NiAuCu₂Sn₄ [P3m1, No. 156] | PBE | softest optical mode frequency at q = 0 (negative if unstable): 61.04 cm⁻¹
CuZn₂O₃ [P3m1, No. 156] | SevenNet-0 (machine-learned potential) | softest optical mode frequency at q = 0 (negative if unstable): 40.50 cm⁻¹
In2CS [R3m] | LDA | softest optical mode frequency at q = 0 (negative if unstable): 66.77 cm⁻¹
rock-salt HfC [Fm-3m], -0.8% biaxial strain in the (001) plane | PET-OMat-S (machine-learned potential) | softest optical mode frequency at q = 0 (negative if unstable): 358.8 cm⁻¹
zinc-blende cadmium(II) sulfide, +2% uniaxial strain along [111], other dimensions held | PBE | softest optical mode frequency at q = 0 (negative if unstable): 207.9 cm⁻¹
CdAl₂GeO₆ [R3, No. 146] | SevenNet-l3i5 (machine-learned potential) | softest optical mode frequency at q = 0 (negative if unstable): 114.8 cm⁻¹
titanium(IV) oxide [P4₂/nmc, No. 137], on the lattice of HfO2 | PBE | softest optical mode frequency at q = 0 (negative if unstable): -135.7 cm⁻¹ | direction-averaged optical dielectric constant: 8.743 | isotropically averaged refractive index n(λ → ∞): 2.957 | linear birefringence (e-ray index minus o-ray index): -0.613; vs expt.: unstrained TiO2 (anatase, I41/amd): refractive index 2.554 (at 589 nm); unstrained TiO2 (rutile, P42/mnm): electronic permittivity 7.37 (weighted mean over directions), size of the birefringence 0.287 (at 589 nm)
MoWS₄ [P6̄m2, No. 187], +1% biaxial strain in the (0001) plane | GFN1-xTB (tight binding) (remark: doubtful: it relaxed to a cell whose proportions differ from the given one's by over 8%) | softest optical mode frequency at q = 0 (negative if unstable): 22.81 cm⁻¹